When a sheet of Sn4S5Se3 is calculated with MS2 (remark: doubtful), the EA is 5.02 eV. When monoclinic W2Mo2SeTe7 [Pm, monoclinic] is calculated with PBE+D3(BJ), the cell length a is 6.283 Å, the b lattice parameter is 3.452 Å, the lattice parameter c is 13.36 Å, the density is 8.821 g/cc, the average nearest-neighbor distance is 2.693 Å and the ∠(a, c) of the conventional cell is 95.51 °. We ran PBEsol+D3(BJ) on a sheet of In3Se2S (strained +1% along both in-plane axes) (remark: doubtful) and found that its ionization potential is 5.93 eV. When cubic Li2PdGa [F-43m, cubic] is calculated with DFT (PBE), the density is 5.561 g/cc, the average nearest-neighbor distance is 2.641 Å, the cell length a is 6.100 Å and the mean distance d_avg of the 8 nearest atoms from the Ga site is 2.641 Å. When trigonal Nb2O3Se [P3m1, trigonal] is calculated with DFT-LDA, the density of states N(E) averaged over approximately EF ± 0.2 eV is 1.004 states/eV per atom. We ran PBE+D3(BJ) on Ga2S2Te [I41md] (+2.4% biaxial strain in the (001) plane, other dimensions held) and found that its calculated electronic band gap is 2.12 eV. When Ta2W2Mo3 [C2/m] is calculated with EAM (force field), the G_Hill is 113.7 GPa, the VRH-averaged elastic modulus E is 297.1 GPa, the isotropic Poisson ratio (VRH) is 0.306, the isotropic aggregate VP is 5.242 km/s, the isotropic aggregate VS is 2.771 km/s and the ΘD (elastic) is 363.8 K. We ran DFT (PBE) on trigonal BeZnO2 [P3m1, trigonal] (uniaxial strain ε = -0.5% along [1-100]) and found that its average strain perpendicular to the loading direction is 0.143 %. We ran rVV10 on cubic MnCoNiPb [F-43m, cubic] and found that its mean atomic volume is 14.9 Å^3/atom. When a sheet of HfSiTe is calculated with DFT-LDA (remark: doubtful), the density of states N(E) averaged over approximately EF ± 0.2 eV is 0.312 states/eV per atom. When monoclinic Fe7Co [P2/m, monoclinic] (biaxially strained by +1.6% in the (100) plane, cell otherwise fixed) is calculated with DFT (PBE), the total magnetic moment per atom is 2.35 μ_B/atom. When monoclinic TiCl4 [P2/c, monoclinic] (in the HfCl4 lattice) is calculated with DFT-LDA, the calculated electronic band gap is 2.30 eV. When a sheet of Hf3Se5Te (-1.6% uniaxial strain along a shortest lattice vector) is calculated with HSE06@PBE, the ionization potential is 5.58 eV. We ran SevenNet-l3i5 (machine-learned potential) on a sheet of SnAsSe3 (+4.8% uniaxial strain in its plane, at right angles to a shortest lattice vector) and found that its total energy per atom referenced to zero strain is 2.890 meV per atom and its uniaxial stress as force per unit width (positive for tension) is 0.270 N/m. When tetragonal Ba2PbZr3O9 [P4/mmm, tetragonal] is calculated with SevenNet-0 (machine-learned potential), the lowest zone-center optical phonon frequency (negative if imaginary) is -102.7 cm^-1. When trigonal HfMoN2 [P-3m1, trigonal] is calculated with TPSS, the calculated electronic band gap is 0.00 eV. We ran WC on trigonal Sr3ZrTi2O9 [P-3m1, trigonal] and found that its c13 is 111.2 GPa, its c33 is 302.6 GPa and its c44 is 119.2 GPa. When HfTi3O8 [P-4m2] (+6.75% shear strain between [110] and [001]) is calculated with GW (G0W0@PBEsol) (remark: doubtful: the cells may differ in a second way, such as a distortion that only some of them made, so their differences needn't come from the stated change), the calculated electronic band gap is 3.83 eV. When tetragonal SnCdO2 [P4mm, tetragonal] (in the SnZnO2 lattice) is calculated with rev-vdW-DF2, the density of states N(E) averaged over approximately EF ± 0.4 eV is 0.309 states/eV per atom. We ran DFT (PBE) on GdFePt [Imma] and found that its cell length a is 5.087 Å, its b lattice parameter is 5.571 Å, its lattice parameter c is 7.588 Å, its density is 12.61 g/cc, its average nearest-neighbor distance is 2.753 Å and its shortest center-to-vertex distance in the Gd coordination polyhedron is 3.040 Å. When tetragonal HfO2 (biaxially strained by +2% in the (001) plane, cell otherwise fixed) is calculated with DFT (PBE), the average nearest-neighbor distance is 2.092 Å, the shortest center-to-vertex distance in the O coordination polyhedron is 2.092 Å and the longest center-to-vertex distance in the O coordination polyhedron is 2.092 Å. We ran MACE-MPA-0 (machine-learned potential) on trigonal In5GaSbAs5 [P3m1, trigonal] and found that its mean atomic volume is 29.7 Å^3/atom. We ran DFT (PBEsol) on CSi5N8 [I-4] (remark: doubtful) and found that its directionally averaged hole effective mass (harmonic mean) is 1.422 mₑ. When orthorhombic Mg2NiV2O8 [Cmce, orthorhombic] is calculated with r2SCAN meta-GGA, the max. atomic spin moment ms is 1.660 μB.